Simulation summary

According to PET-OMat-S (machine-learned potential), B2 AlIr (remark: without LO-TO splitting) has a highest-frequency Γ mode without LO–TO splitting of 279 cm-1.